Computed values

At the rev-vdW-DF2//r²SCAN+rVV10 level, the reaction [C4H7O]* + Hf(MeCp)2Me(OMe) → Me* + [C4H7O]Hf(MeCp)2(OMe)* (Hf(MeCp)2Me(OMe) = methoxo(methyl)bis(methylcyclopentadienyl)hafnium) at a full inhibitor layer of butanal (bound by butanal → C4H7O* + ½ H2; 4.0 per nm²) on pristine W(110) (surface cell area 1.48 nm²) (remark: not checked against measurements; from a constrained structure, not a true saddle) shows an energy of the transition state with respect to the separated reactants of 2.09 eV and an E_TS − E_IS, with the adsorbed state as initial state (IS) of 2.71 eV. According to HSE06 ΔSCF on r²SCAN+rVV10 geometries, a surface O atom (bonded to 3 Hf, and to Hf of the adsorbate; 1.0 Å below the adsorbate-free surface's top heavy atom) beside the adsorbed product of the step O-H* + O-Hf(OMe)3* → (O)2Hf(OMe)2* + MeOH (earlier: Hf(OMe)4 monomer binds at O-H and loses OMe as MeOH) on monoclinic HfO2(-111) hydroxylated to 2.3 bridged and 2.3 terminal OH groups/nm² (adsorbate coverage of 0.76 per nm²) (remark: its lab check passed, but had no case like this; the product may have lower forms) has a BE(O 1s) relative to E_vac of the surface prior to adsorption (single-line experimental calibration) of 535.44 eV and a binding energy offset of the oxygen 1s photoemission peak from the substrate's own peak of 0.24 eV. According to LAK on r²SCAN geometries, an O atom (bonded to 2 In, 1 Ga and 1 Zn at 1.96 to 2.20 Å) in non-crystalline InGaZnO4 (pristine, quenched model 7) (remark: such values missed their lab check; a learned potential made the glass) has a ¹⁷O QCC (C_Q) of -3.04 MHz. According to harmonic transition-state theory on RPBE//rev-vdW-DF2, the step in which adsorbed MoO2(CH3)Cl and adsorbed H react to give adsorbed MoO2Cl and adsorbed CH4 on Mo(110) (remark: the saddle is only one stage's, and another may be higher; DFT didn't follow the whole path) has a log₁₀(k_1/s⁻¹), forward step, per site with θ = 1 for each adsorbed reactant, T = 200 °C of 5.3, a log₁₀(k_1/s⁻¹), forward step, per site with θ = 1 for each adsorbed reactant, T = 300 °C of 6.8, a log₁₀(k_1/s⁻¹), forward step, per site with θ = 1 for each adsorbed reactant, T = 400 °C of 7.8 and a log₁₀(k_−1/s⁻¹), reverse step, per site with θ = 1 for each reacting adsorbate, T = 300 °C of 2.9. According to transition-state theory on r²SCAN+rVV10, CF3COOH adsorbed on amorphous SiO2 film surface with an areal OH density of 4.1/nm² (surface cell area 1.45 nm²) (remark: not checked against measurements; one patch of a glass that a learned potential made; the slab has a lower form) has an Arrhenius E_a for molecular desorption at 250 °C of 0.93 eV, a log10 of the desorption prefactor of the molecularly adsorbed species in s⁻¹ at 250 °C of 17.8, a base-10 logarithm of the rate constant for desorption of the intact molecule in s⁻¹ at 150 °C of 6.7, a base-10 logarithm of the rate constant for desorption of the intact molecule in s⁻¹ at 250 °C of 8.9, a base-10 logarithm of the rate constant for desorption of the intact molecule in s⁻¹ at 350 °C of 10.3 and a base-10 logarithm of the rate constant for desorption of the intact molecule in s⁻¹ at 450 °C of 11.3. At the HSE06+D3(BJ)//r²SCAN+rVV10 level, a single Ta adatom on Si(111), with one CH3 on each top Si atom (unreacted with the surface) (remark: the same calculation in r2SCAN+rVV10 missed its lab check; may include a change of the surface itself; rests on an intact structure that is metastable against reacting with the surface; a lower structure may have been missed) shows a −E_ads, relative to the free atom (positive for stable adsorption) of 0.42 eV. At the HSE06-D3(BJ)//r²SCAN+rVV10 level, the reaction Mg* + F* + SiH4(g) → MgH* + SiH3F(g) at a top Mg atom (originally bonded to 5 F) on MgF2(110) (1.58 nm² cell) (remark: not checked against measurements; a state may be metastable) shows an energy of reaction for ligand uptake of 1.34 eV. At the HSE06 hybrid DFT level, O vacancy in the vicinity of the a-SiO2/a-Al2O3 interface (site in the amorphous Al2O3 film, 0.5 Å off interface 2, CN = 3 (Al)) (remark: one site in one model) shows a net spin magnetic moment in charge state +2 of 0.00 Bohr magnetons and a R_min(Al-Al) across the vacancy (charge +2) of 3.23 Å.